Computed values

- Al3In (I4/mmm), neutral In-on-Al antisite (site 1 of 2), 36-atom cell, In-rich: MACE-MPA-0 (machine-learned potential) defect formation enthalpy ΔHf 0.47 eV
- β-Si3N4 (P63/m), neutral N vacancy (site 1 of 2), 28-atom cell, Si-rich: PBE defect formation enthalpy ΔHf 3.42 eV
- Al2B3N5 (R3m), neutral B vacancy (site 3 of 3), relative to the pure elements, supercell of 40 atoms: LDA (remark: doubtful: it includes the strain energy of another functional's geometry) defect formation enthalpy ΔHf 7.18 eV
- HfZr2TiO8 (Cmm2), neutral O vacancy (site 2 of 4), relative to the pure elements, supercell of 24 atoms: PBEsol defect formation enthalpy ΔHf 6.68 eV
- GaAlP2 (R3m), neutral Al antisite on the Ga site, relative to the pure elements, supercell of 28 atoms: PBE defect formation enthalpy ΔHf -0.42 eV
- boron subarsenide (B6As), neutral As antisite on the B site (next to 6 B), As-rich case, periodic cell with 28 atoms: PET-OMat-S+D3(BJ) (machine-learned potential) defect formation enthalpy ΔHf 3.24 eV
- MgCdZnO3 (P3m1), neutral Cd vacancy, relative to the pure elements, supercell of 24 atoms: PBEsol defect formation enthalpy ΔHf 3.63 eV
- HfZrC2 (R-3m), neutral Zr vacancy, 28-atom cell, from the pure elements: MACE-MPA-0 (machine-learned potential) defect formation enthalpy ΔHf 7.79 eV
- Ga6SbBi5 (Pmm2), neutral Ga vacancy (site 2 of 4), 24-atom cell, from the pure elements: PET-MAD-S 1.6 (machine-learned potential) defect formation enthalpy ΔHf 1.59 eV
- Pb3S2Se (P-3m1), neutral Se vacancy, relative to the pure elements, supercell of 36 atoms: PBE (remark: doubtful: it includes the strain energy of another functional's geometry) defect formation enthalpy ΔHf 1.79 eV
- Pt6Ge2Si (P31m), neutral Pt antisite on the Ge site, relative to the pure elements, supercell of 27 atoms: vdW-DF-cx (remark: doubtful: it includes the strain energy of another functional's geometry) defect formation enthalpy ΔHf 1.80 eV
- ZrSnTe4 (P3m1), neutral Zr vacancy, relative to the pure elements, supercell of 24 atoms: SevenNet-0 (machine-learned potential) (remark: doubtful: it includes the strain energy of another functional's geometry) defect formation enthalpy ΔHf 3.23 eV
- SnSi3CGe3 (R3m), neutral Ge vacancy (site 1 of 3), relative to the pure elements, supercell of 32 atoms: PBE defect formation enthalpy ΔHf 2.70 eV
- TiW2CN2 (P-6m2), neutral W antisite on the Ti site, relative to the pure elements, supercell of 24 atoms: PBEsol defect formation enthalpy ΔHf 2.22 eV
- Sr2SbCl (P3m1), neutral Sr vacancy (6-fold site), 36-atom cell, from the pure elements: MACE-MPA-0 (machine-learned potential) defect formation enthalpy ΔHf 2.28 eV
- BaPbSn2F8, neutral F vacancy (site 3 of 4) in a sheet, relative to the pure elements, supercell of 24 atoms: PBE defect formation enthalpy ΔHf 4.95 eV
- Na2MgSiO4 (Pc), neutral Na vacancy (site 2 of 2), 32-atom cell, from the pure elements: MACE-MPA-0 (machine-learned potential) defect formation enthalpy ΔHf 3.30 eV
- SiGe5N8 (Pm), neutral Ge vacancy (site 3 of 5), relative to the pure elements, supercell of 28 atoms: r2SCAN defect formation enthalpy ΔHf 9.27 eV
- Al2AsSb (R3m), neutral Al vacancy (next to 1 As and 3 Sb), relative to the pure elements, supercell of 28 atoms: PBEsol defect formation enthalpy ΔHf 2.25 eV
- Mg2SnSiN4 (I-4), neutral Si antisite on the Sn site, relative to the pure elements, supercell of 32 atoms: PET-OMat-S (machine-learned potential) defect formation enthalpy ΔHf -2.78 eV
- HfNbTi2O8 (P1), neutral Ti vacancy (site 2 of 2), relative to the pure elements, supercell of 36 atoms: MACE-MPA-0 (machine-learned potential) defect formation enthalpy ΔHf 6.47 eV
- Cd2Be2S3Te (P3m1), neutral S vacancy (next to 1 Be), relative to the pure elements, supercell of 32 atoms: PET-MAD-S 1.6 (machine-learned potential) defect formation enthalpy ΔHf 1.94 eV
- WMo (Cmme), neutral N in an interstitial position, W-rich limit, 36-atom supercell under -1.6% (001) biaxial strain ({110} of the parent cubic lattice): MACE-MPA-0 (machine-learned potential) defect formation enthalpy ΔHf 1.46 eV
- Fe3Sn (Fm-3m), neutral Fe antisite on the Sn site, Sn-rich case, periodic cell with 32 atoms: r2SCAN (remark: doubtful: it includes the strain energy of another functional's geometry) defect formation enthalpy ΔHf -1.60 eV